DFT results

InGa6P3As4 (R3m), neutral Ga vacancy (site 3 of 6), 42-atom cell, from the pure elements
functional: LDA
remark: doubtful: it includes the strain energy of another functional's geometry
ΔE_f: 3.42 eV

Mg2Cd3Te5 (Cm), neutral Te vacancy (site 2 of 5), 30-atom cell, from the pure elements
functional: vdW-DF3-opt2
remark: doubtful: it includes the strain energy of another functional's geometry
ΔE_f: 2.98 eV

RbNaTeBr6 (P312), neutral Rb interstitial, 27-atom cell, from the pure elements
functional: PBEsol
ΔE_f: -1.62 eV

Mo3 S4 Te4 W1 (Cm, no. 8), W(Te)^0 center (site 1 of 4), 24-atom simulation cell, with respect to the elemental phases
functional: r2SCAN+rVV10
ΔE_f: 4.64 eV

Cd1 Se4 Te1 Zn4 (Cm, no. 8), V(Se)^0 center (site 1 of 4), 30-atom simulation cell, with respect to the elemental phases
functional: SCAN+rVV10
remark: doubtful: it includes the strain energy of another functional's geometry
ΔE_f: 3.32 eV

Hg2 S3 Se3 Zn4 (P1, no. 1), S(i)^0 center, 24-atom simulation cell, with respect to the elemental phases
functional: HSE06
remark: doubtful: it includes the strain energy of another functional's geometry
ΔE_f: 1.79 eV

Nb2MoCN2 (P3m1), neutral Mo vacancy, 24-atom cell, from the pure elements
functional: r2SCAN+rVV10
ΔE_f: 5.57 eV

CeC3O6H3 (R3m, no. 160), V(C)^0 center, 26-atom simulation cell, with respect to the elemental phases
functional: r2SCAN
ΔE_f: 2.08 eV

Ca5 H1 P3 (P63/mcm, no. 193), Ca(i)^0 center, 36-atom simulation cell, with respect to the elemental phases
functional: r2SCAN
ΔE_f: 3.09 eV

Li4Sr3Ge2N6 (C2/m), neutral N vacancy (4-fold site), 45-atom cell, from the pure elements
functional: HSE06
remark: doubtful: it includes the strain energy of another functional's geometry
ΔE_f: 3.00 eV

Ga5 Ir1 Zr3 (P31m, no. 157), V(Ga)^0 center (12-fold site), 27-atom simulation cell, with respect to the elemental phases
functional: r2SCAN
ΔE_f: 1.81 eV

C2 Ta1 Ti3 (R-3m, no. 166), V(C)^0 center (next to 2 Ta and 4 Ti), 24-atom simulation cell, with respect to the elemental phases
functional: PBEsol
ΔE_f: 2.89 eV

Al8 Fe4 Lu1 (I4/mmm, no. 139), Al(Fe)^0 center, 26-atom simulation cell, with respect to the elemental phases
functional: r2SCAN
ΔE_f: 0.70 eV

Ag3 Au8 In2 (Cmmm, no. 65), Ag(In)^0 center, 26-atom simulation cell, with respect to the elemental phases
functional: r2SCAN
ΔE_f: 0.69 eV

Be1 F3 Rb1 (P212121, no. 19), H(i)^0 center, 40-atom simulation cell, with respect to the elemental phases
functional: PBEsol
ΔE_f: 2.39 eV

Fe4 Mg1 Ti1 (F-43m, no. 216), V(Fe)^0 center, 24-atom simulation cell, with respect to the elemental phases
functional: PET-OMat-S (machine-learned potential)
ΔE_f: 2.24 eV

Ba2As (Fm-3m), neutral As vacancy, 24-atom cell, As-rich
functional: HSE06
remark: doubtful: it includes the strain energy of another functional's geometry
ΔE_f: 3.93 eV

Sc2Ag3 (I4/mmm), neutral N interstitial, 25-atom cell, Sc-rich
functional: HSE06
remark: doubtful: it includes the strain energy of another functional's geometry
ΔE_f: -1.44 eV

BaNiCu2 (R3m), neutral Cu-on-Ni antisite, 32-atom cell, from the pure elements
functional: SOGGA
remark: doubtful: it includes the strain energy of another functional's geometry
ΔE_f: -0.05 eV

FePd9Ag2 (P4/mmm), neutral Pd-on-Ag antisite, 24-atom cell, from the pure elements
functional: r2SCAN
ΔE_f: -0.02 eV

C2 Hg1 I1 K1 N2 (Cmcm, no. 63), V(I)^0 center, 28-atom simulation cell, with respect to the elemental phases
functional: r2SCAN+rVV10
ΔE_f: 3.32 eV

Cu1 Pd1 Sn1 (I4/mmm, no. 139), Sn(Pd)^0 center, 30-atom simulation cell, with respect to the elemental phases
functional: HSE06
remark: doubtful: it includes the strain energy of another functional's geometry
ΔE_f: 1.55 eV

Y2ZrO5 (C2/c), neutral Y interstitial, 32-atom cell, from the pure elements
functional: r2SCAN
ΔE_f: 3.68 eV

Al1 Cu1 La1 Si2 (I-4m2, no. 119), La(Al)^0 center, 25-atom simulation cell, with respect to the elemental phases
functional: HSE06
remark: doubtful: it includes the strain energy of another functional's geometry
ΔE_f: 1.83 eV